Relaxed structures from a DFT study of the ligand transfer F* + CH3COCl → Cl* + CH3COF, which hands Cl to a top Li atom (originally bonded to 5 F) on LiF(100)

They can include metastable forms and reference structures, such as a clean host or a free molecule. Learned potentials proposed many of the starting structures, and made any amorphous part.

A slab (C2ClF75H3Li75O), relaxed in r2SCAN+rVV10 with the first 60 atoms held:
157
Lattice="11.5842 0 0 -5.4514 10.2214 0 0 0 25" pbc="T T F"
F 0 0 6
F 2.726 0.682 6.001
F 5.452 1.363 6.001
F 8.177 2.044 6.001
F -0.681 2.726 6
F 2.045 3.407 6.001
F 4.77 4.088 6
F 7.496 4.77 6
F -1.363 5.451 6
F 1.363 6.133 6.001
F 4.089 6.814 6
F 6.814 7.496 6
F -2.044 8.177 6
F 0.682 8.859 6
F 3.407 9.54 6
Li 7.155 0.34 6.057
Li 9.881 1.022 6.057
Li 1.022 1.703 6.057
Li 3.748 2.385 6.057
Li 6.473 3.066 6.057
Li 9.199 3.748 6.058
Li 0.341 4.429 6.057
Li 3.066 5.111 6.057
Li 5.792 5.792 6.057
Li -3.066 6.473 6.057
Li -0.341 7.155 6.058
Li 2.385 7.836 6.057
Li 5.111 8.518 6.057
Li -3.748 9.199 6.057
Li -1.022 9.881 6.058
Li 0 0 7.998
F 7.155 0.341 8.009
Li 2.725 0.681 7.998
F 9.881 1.022 8.008
Li 5.451 1.363 7.999
F 1.023 1.704 8.008
Li 8.177 2.044 7.998
F 3.748 2.385 8.009
Li -0.682 2.725 7.998
F 6.474 3.067 8.008
Li 2.044 3.407 7.998
F 9.2 3.748 8.008
Li 4.77 4.088 7.998
F 0.341 4.429 8.008
Li 7.495 4.77 7.998
F 3.067 5.111 8.009
Li -1.363 5.451 7.998
F 5.793 5.792 8.008
Li 1.363 6.133 7.998
F -3.066 6.474 8.008
Li 4.088 6.814 7.998
F -0.34 7.155 8.008
Li 6.814 7.495 7.998
F 2.385 7.837 8.009
Li -2.045 8.177 7.998
F 5.111 8.518 8.008
Li 0.681 8.858 7.998
F -3.747 9.199 8.008
Li 3.407 9.54 7.998
F -1.022 9.881 8.008
F 0 0 9.994
Li 7.156 0.341 9.994
F 2.727 0.682 9.993
Li 9.881 1.022 9.994
F 5.452 1.364 9.993
Li 1.022 1.702 9.992
F 8.178 2.045 9.994
Li 3.749 2.385 9.993
F -0.68 2.727 9.994
Li 6.475 3.066 9.994
F 2.044 3.407 9.992
Li 9.199 3.748 9.994
F 4.771 4.088 9.994
Li 0.34 4.429 9.992
F 7.496 4.769 9.995
Li 3.068 5.111 9.991
F -1.362 5.452 9.994
Li 5.793 5.792 9.995
F 1.363 6.133 9.993
Li -3.068 6.474 9.995
F 4.089 6.814 9.994
Li -0.342 7.156 9.993
F 6.813 7.495 9.995
Li 2.386 7.837 9.994
F -2.045 8.177 9.994
Li 5.111 8.518 9.995
F 0.681 8.858 9.994
Li -3.75 9.199 9.995
F 3.407 9.54 9.994
Li -1.022 9.881 9.994
F 7.153 0.341 11.978
Li 2.724 0.679 11.988
F 9.882 1.025 11.978
Li 5.454 1.362 11.99
F 1.023 1.707 11.98
Li 8.178 2.043 11.991
F 3.747 2.386 11.979
Li -0.684 2.724 11.989
F 6.472 3.065 11.982
Li 2.041 3.402 11.98
F 9.201 3.748 11.978
Li 4.777 4.089 11.988
F 0.343 4.432 11.98
Li 7.496 4.772 11.991
F 3.062 5.108 11.97
Li -1.366 5.453 11.988
F 5.791 5.787 11.983
Li 1.36 6.139 11.983
F -3.063 6.474 11.978
Li 4.098 6.818 11.99
F -0.339 7.155 11.98
Li 6.81 7.497 11.995
F 2.384 7.832 11.981
Li -2.047 8.178 11.989
F 5.109 8.517 11.981
Li 0.683 8.861 11.989
F -3.746 9.204 11.977
Li 3.411 9.54 11.99
F -1.022 9.881 11.979
Li 6.13 10.218 11.993
Li 7.159 0.341 13.936
Li 9.879 1.019 13.937
Li 1.019 1.7 13.931
Li 3.749 2.376 13.921
Li 6.476 3.066 13.939
Li 9.198 3.748 13.93
Li 0.332 4.427 13.924
Li 3.058 5.106 13.876
Li -3.069 6.478 13.934
Li -0.345 7.16 13.926
Li 2.389 7.857 13.935
Li -3.751 9.198 13.934
Li -1.022 9.88 13.932
F 0.002 0.006 13.988
F 2.726 0.685 13.989
F 5.451 1.362 13.99
F 8.178 2.044 13.99
F -0.68 2.729 13.991
F 2.046 3.413 14
F 4.759 4.083 14.004
F 7.503 4.766 13.983
F -1.36 5.453 13.992
Li 5.815 5.79 13.966
F 1.364 6.134 14.007
F 4.082 6.792 13.986
F 6.818 7.505 13.964
F -2.042 8.179 13.989
Li 5.112 8.527 13.968
F 0.681 8.858 13.99
F 3.406 9.542 13.971
H 3.588 4.73 16.183
H 2.264 5.928 16.437
O 4.022 7.848 16.726
C 3.233 5.568 16.78
Cl 5.929 6.05 16.825
C 4.217 6.684 16.752
H 3.153 5.218 17.812

A slab (C2ClF75H3Li75O), relaxed in r2SCAN+rVV10 with the first 60 atoms held:
157
Lattice="11.5842 0 0 -5.4514 10.2214 0 0 0 25" pbc="T T F"
F 0 0 6
F 2.726 0.682 6.001
F 5.452 1.363 6.001
F 8.177 2.044 6.001
F -0.681 2.726 6
F 2.045 3.407 6.001
F 4.77 4.088 6
F 7.496 4.77 6
F -1.363 5.451 6
F 1.363 6.133 6.001
F 4.089 6.814 6
F 6.814 7.496 6
F -2.044 8.177 6
F 0.682 8.859 6
F 3.407 9.54 6
Li 7.155 0.34 6.057
Li 9.881 1.022 6.057
Li 1.022 1.703 6.057
Li 3.748 2.385 6.057
Li 6.473 3.066 6.057
Li 9.199 3.748 6.058
Li 0.341 4.429 6.057
Li 3.066 5.111 6.057
Li 5.792 5.792 6.057
Li -3.066 6.473 6.057
Li -0.341 7.155 6.058
Li 2.385 7.836 6.057
Li 5.111 8.518 6.057
Li -3.748 9.199 6.057
Li -1.022 9.881 6.058
Li 0 0 7.998
F 7.155 0.341 8.009
Li 2.725 0.681 7.998
F 9.881 1.022 8.008
Li 5.451 1.363 7.999
F 1.023 1.704 8.008
Li 8.177 2.044 7.998
F 3.748 2.385 8.009
Li -0.682 2.725 7.998
F 6.474 3.067 8.008
Li 2.044 3.407 7.998
F 9.2 3.748 8.008
Li 4.77 4.088 7.998
F 0.341 4.429 8.008
Li 7.495 4.77 7.998
F 3.067 5.111 8.009
Li -1.363 5.451 7.998
F 5.793 5.792 8.008
Li 1.363 6.133 7.998
F -3.066 6.474 8.008
Li 4.088 6.814 7.998
F -0.34 7.155 8.008
Li 6.814 7.495 7.998
F 2.385 7.837 8.009
Li -2.045 8.177 7.998
F 5.111 8.518 8.008
Li 0.681 8.858 7.998
F -3.747 9.199 8.008
Li 3.407 9.54 7.998
F -1.022 9.881 8.008
F 0 0 9.994
Li 7.156 0.34 9.994
F 2.727 0.682 9.992
Li 9.88 1.022 9.994
F 5.45 1.362 9.993
Li 1.021 1.704 9.993
F 8.177 2.044 9.993
Li 3.749 2.387 9.992
F -0.681 2.726 9.993
Li 6.474 3.066 9.993
F 2.045 3.407 9.992
Li 9.199 3.747 9.993
F 4.771 4.089 9.994
Li 0.342 4.429 9.993
F 7.496 4.77 9.993
Li 3.068 5.112 9.995
F -1.362 5.452 9.993
Li 5.791 5.793 9.995
F 1.363 6.133 9.994
Li -3.068 6.473 9.993
F 4.09 6.815 9.995
Li -0.339 7.154 9.992
F 6.814 7.496 9.995
Li 2.386 7.836 9.996
F -2.043 8.177 9.992
Li 5.109 8.517 9.998
F 0.681 8.858 9.994
Li -3.749 9.199 9.991
F 3.407 9.54 9.995
Li -1.021 9.88 9.992
F 7.151 0.342 11.976
Li 2.729 0.688 11.979
F 9.882 1.025 11.979
Li 5.453 1.363 11.988
F 1.025 1.704 11.976
Li 8.178 2.043 11.989
F 3.748 2.382 11.979
Li -0.683 2.725 11.987
F 6.473 3.064 11.976
Li 2.046 3.41 11.987
F 9.201 3.748 11.976
Li 4.772 4.093 11.992
F 0.341 4.429 11.978
Li 7.492 4.769 11.987
F 3.066 5.107 11.978
Li -1.36 5.448 11.985
F 5.795 5.792 11.982
Li 1.368 6.133 11.991
F -3.063 6.476 11.976
Li 4.095 6.818 12
F -0.344 7.156 11.981
Li 6.8 7.495 11.994
F 2.381 7.836 11.979
Li -2.042 8.173 11.98
F 5.112 8.521 11.989
Li 0.685 8.857 11.991
F -3.742 9.202 11.97
Li 3.409 9.537 11.994
F -1.026 9.878 11.982
Li 6.123 10.218 11.99
Li 7.157 0.34 13.93
Li 9.879 1.02 13.937
Li 1.02 1.712 13.917
Li 3.752 2.389 13.929
Li 6.476 3.067 13.929
Li 9.198 3.744 13.929
Li 0.342 4.43 13.929
Li 3.072 5.113 13.936
Li -3.065 6.451 13.91
Li -0.334 7.151 13.929
Li 2.391 7.835 13.942
Li -3.747 9.216 13.877
Li -1.015 9.883 13.926
F 0.016 0.011 13.988
F 2.726 0.678 14.002
F 5.451 1.36 13.991
F 8.177 2.046 13.989
F -0.681 2.727 13.991
F 2.045 3.405 13.991
F 4.772 4.081 13.99
F 7.502 4.764 13.974
F -1.363 5.452 13.991
Li 5.788 5.784 13.963
F 1.36 6.131 13.991
F 4.085 6.803 13.972
F 6.836 7.506 13.987
F -2.05 8.176 14.018
Li 5.071 8.531 14.01
F 0.674 8.856 13.994
F 3.393 9.549 13.973
H -3.262 8.215 16.202
O 5.199 8.419 16.317
H -4.17 9.725 16.548
C 6.252 7.963 16.61
C -4.042 8.676 16.81
Cl 6.404 6.18 16.915
H -3.74 8.579 17.855

A slab (C2ClF75H3Li75O), relaxed in r2SCAN+rVV10 with the first 60 atoms held:
157
Lattice="11.5842 0 0 -5.4514 10.2214 0 0 0 25" pbc="T T F"
F 0 0 6
F 2.726 0.682 6.001
F 5.452 1.363 6.001
F 8.177 2.044 6.001
F -0.681 2.726 6
F 2.045 3.407 6.001
F 4.77 4.088 6
F 7.496 4.77 6
F -1.363 5.451 6
F 1.363 6.133 6.001
F 4.089 6.814 6
F 6.814 7.496 6
F -2.044 8.177 6
F 0.682 8.859 6
F 3.407 9.54 6
Li 7.155 0.34 6.057
Li 9.881 1.022 6.057
Li 1.022 1.703 6.057
Li 3.748 2.385 6.057
Li 6.473 3.066 6.057
Li 9.199 3.748 6.058
Li 0.341 4.429 6.057
Li 3.066 5.111 6.057
Li 5.792 5.792 6.057
Li -3.066 6.473 6.057
Li -0.341 7.155 6.058
Li 2.385 7.836 6.057
Li 5.111 8.518 6.057
Li -3.748 9.199 6.057
Li -1.022 9.881 6.058
Li 0 0 7.998
F 7.155 0.341 8.009
Li 2.725 0.681 7.998
F 9.881 1.022 8.008
Li 5.451 1.363 7.999
F 1.023 1.704 8.008
Li 8.177 2.044 7.998
F 3.748 2.385 8.009
Li -0.682 2.725 7.998
F 6.474 3.067 8.008
Li 2.044 3.407 7.998
F 9.2 3.748 8.008
Li 4.77 4.088 7.998
F 0.341 4.429 8.008
Li 7.495 4.77 7.998
F 3.067 5.111 8.009
Li -1.363 5.451 7.998
F 5.793 5.792 8.008
Li 1.363 6.133 7.998
F -3.066 6.474 8.008
Li 4.088 6.814 7.998
F -0.34 7.155 8.008
Li 6.814 7.495 7.998
F 2.385 7.837 8.009
Li -2.045 8.177 7.998
F 5.111 8.518 8.008
Li 0.681 8.858 7.998
F -3.747 9.199 8.008
Li 3.407 9.54 7.998
F -1.022 9.881 8.008
F 0.001 -0.001 9.994
Li 7.154 0.342 9.995
F 2.726 0.68 9.993
Li 9.88 1.023 9.995
F 5.451 1.363 9.995
Li 1.022 1.703 9.993
F 8.177 2.045 9.995
Li 3.749 2.384 9.994
F -0.681 2.725 9.994
Li 6.473 3.066 9.996
F 2.044 3.407 9.994
Li 9.199 3.747 9.995
F 4.77 4.089 9.994
Li 0.342 4.429 9.993
F 7.497 4.77 9.994
Li 3.067 5.11 9.994
F -1.362 5.451 9.994
Li 5.792 5.791 9.993
F 1.363 6.133 9.994
Li -3.067 6.473 9.991
F 4.089 6.815 9.994
Li -0.34 7.155 9.992
F 6.814 7.496 9.993
Li 2.385 7.837 9.993
F -2.044 8.178 9.993
Li 5.11 8.518 9.992
F 0.681 8.858 9.993
Li -3.747 9.2 9.992
F 3.407 9.539 9.994
Li -1.021 9.883 9.993
Li 11.582 0.001 11.988
F 7.152 0.337 11.977
Li 2.727 0.684 11.989
F 9.882 1.019 11.977
Li 5.454 1.368 11.997
F 1.024 1.701 11.976
Li 8.171 2.047 11.995
F 3.746 2.383 11.978
Li -0.681 2.724 11.99
F 6.473 3.069 11.983
Li 2.045 3.407 11.99
F 9.204 3.751 11.983
Li 4.772 4.084 11.991
F 0.342 4.431 11.98
Li 7.496 4.758 11.991
F 3.066 5.112 11.977
Li -1.359 5.446 11.986
F 5.795 5.795 11.978
Li 1.364 6.132 11.989
F -3.065 6.478 11.97
Li 4.087 6.812 11.988
F -0.342 7.155 11.979
Li 6.809 7.496 11.983
F 2.385 7.836 11.979
Li -2.041 8.182 11.981
F 5.112 8.516 11.979
Li 0.683 8.861 11.989
F -3.749 9.196 11.98
Li 3.405 9.543 11.989
F -1.025 9.878 11.979
Li 7.155 0.345 13.936
Li 9.874 1.025 13.935
Li 1.024 1.703 13.929
Li 3.751 2.388 13.938
Li 0.344 4.427 13.937
Li 3.069 5.107 13.933
Li 5.777 5.781 13.921
Li -3.063 6.482 13.879
Li -0.333 7.158 13.924
Li 2.385 7.836 13.931
Li 5.105 8.521 13.926
Li -3.75 9.206 13.925
Li -1.021 9.884 13.931
F 2.723 0.678 13.991
F 5.446 1.358 13.989
F 8.171 2.038 13.967
F -0.671 2.719 13.977
Li 6.464 3.061 13.987
F 2.046 3.407 13.991
Li 9.219 3.728 13.953
F 4.767 4.093 13.971
F 7.513 4.787 13.986
F -1.364 5.463 14.002
F 1.365 6.134 13.991
F 4.09 6.815 13.992
F 6.814 7.492 14.008
F -2.049 8.173 14.001
F 0.679 8.856 13.991
F 3.407 9.538 13.99
F 6.133 10.217 13.993
H -2.677 6.171 16.281
H 7.164 6.567 16.5
O 6.579 4.015 16.635
C 7.646 4.514 16.726
Cl 9.136 3.465 16.803
C 7.998 5.956 16.84
H 8.209 6.168 17.892

A slab (C2ClF75H3Li75O), relaxed in r2SCAN+rVV10 with the first 60 atoms held:
157
Lattice="11.5842 0 0 -5.4514 10.2214 0 0 0 25" pbc="T T F"
F 0 0 6
F 2.726 0.682 6.001
F 5.452 1.363 6.001
F 8.177 2.044 6.001
F -0.681 2.726 6
F 2.045 3.407 6.001
F 4.77 4.088 6
F 7.496 4.77 6
F -1.363 5.451 6
F 1.363 6.133 6.001
F 4.089 6.814 6
F 6.814 7.496 6
F -2.044 8.177 6
F 0.682 8.859 6
F 3.407 9.54 6
Li 7.155 0.34 6.057
Li 9.881 1.022 6.057
Li 1.022 1.703 6.057
Li 3.748 2.385 6.057
Li 6.473 3.066 6.057
Li 9.199 3.748 6.058
Li 0.341 4.429 6.057
Li 3.066 5.111 6.057
Li 5.792 5.792 6.057
Li -3.066 6.473 6.057
Li -0.341 7.155 6.058
Li 2.385 7.836 6.057
Li 5.111 8.518 6.057
Li -3.748 9.199 6.057
Li -1.022 9.881 6.058
Li 0 0 7.998
F 7.155 0.341 8.009
Li 2.725 0.681 7.998
F 9.881 1.022 8.008
Li 5.451 1.363 7.999
F 1.023 1.704 8.008
Li 8.177 2.044 7.998
F 3.748 2.385 8.009
Li -0.682 2.725 7.998
F 6.474 3.067 8.008
Li 2.044 3.407 7.998
F 9.2 3.748 8.008
Li 4.77 4.088 7.998
F 0.341 4.429 8.008
Li 7.495 4.77 7.998
F 3.067 5.111 8.009
Li -1.363 5.451 7.998
F 5.793 5.792 8.008
Li 1.363 6.133 7.998
F -3.066 6.474 8.008
Li 4.088 6.814 7.998
F -0.34 7.155 8.008
Li 6.814 7.495 7.998
F 2.385 7.837 8.009
Li -2.045 8.177 7.998
F 5.111 8.518 8.008
Li 0.681 8.858 7.998
F -3.747 9.199 8.008
Li 3.407 9.54 7.998
F -1.022 9.881 8.008
F 0 0 9.994
Li 7.156 0.34 9.994
F 2.726 0.681 9.993
Li 9.88 1.022 9.993
F 5.451 1.362 9.994
Li 1.022 1.704 9.993
F 8.177 2.044 9.993
Li 3.748 2.386 9.994
F -0.681 2.726 9.993
Li 6.473 3.067 9.994
F 2.044 3.408 9.993
Li 9.198 3.748 9.993
F 4.771 4.088 9.994
Li 0.343 4.429 9.992
F 7.496 4.77 9.994
Li 3.068 5.112 9.996
F -1.361 5.452 9.992
Li 5.791 5.792 9.998
F 1.362 6.133 9.994
Li -3.068 6.473 9.991
F 4.09 6.814 9.995
Li -0.339 7.156 9.992
F 6.814 7.495 9.995
Li 2.387 7.836 9.995
F -2.043 8.177 9.992
Li 5.11 8.517 9.996
F 0.681 8.858 9.994
Li -3.749 9.198 9.993
F 3.408 9.54 9.994
Li -1.021 9.882 9.992
Li 11.58 -0.001 11.987
F 7.154 0.341 11.978
Li 2.726 0.685 11.985
F 9.879 1.025 11.976
Li 5.452 1.365 11.99
F 1.023 1.705 11.976
Li 8.176 2.043 11.988
F 3.746 2.381 11.976
Li -0.68 2.724 11.986
F 6.476 3.064 11.979
Li 2.046 3.409 11.99
F 9.201 3.75 11.976
Li 4.771 4.092 11.994
F 0.339 4.431 11.979
Li 7.485 4.769 11.991
F 3.063 5.109 11.978
Li -1.357 5.448 11.98
F 5.795 5.79 11.988
Li 1.368 6.134 11.99
F -3.06 6.475 11.971
Li 4.096 6.813 12
F -0.344 7.156 11.982
Li 6.802 7.49 11.995
F 2.382 7.838 11.977
Li -2.043 8.181 11.982
F 5.113 8.52 11.983
Li 0.685 8.859 11.988
F -3.744 9.198 11.978
Li 3.409 9.537 11.992
F -1.024 9.877 11.98
Li 7.157 0.341 13.93
Li 9.88 1.021 13.928
Li 1.02 1.705 13.93
Li 3.747 2.387 13.93
Li 6.471 3.067 13.937
Li 9.2 3.74 13.918
Li 0.345 4.429 13.929
Li 3.071 5.113 13.942
Li -3.058 6.459 13.878
Li -0.331 7.156 13.927
Li 2.391 7.836 13.934
Li -3.758 9.219 13.912
Li -1.018 9.886 13.928
F 0.001 0.009 13.975
F 2.726 0.679 13.991
F 5.452 1.359 13.991
F 8.178 2.045 13.99
F -0.684 2.729 13.99
F 2.04 3.405 13.99
F 4.763 4.073 13.972
F 7.513 4.769 13.989
F -1.365 5.455 14
Li 5.764 5.762 14.01
F 1.359 6.132 13.992
F 4.08 6.821 13.97
F 6.837 7.497 13.99
F -2.048 8.176 14.019
Li 5.101 8.523 13.963
F 0.681 8.858 13.99
F 3.404 9.546 13.989
H -3.107 7.554 16.219
O 5.809 5.929 16.319
H 8.377 5.798 16.58
C 6.528 6.82 16.621
C -3.585 6.788 16.832
Cl 5.837 8.473 16.919
H -3.368 7.026 17.874
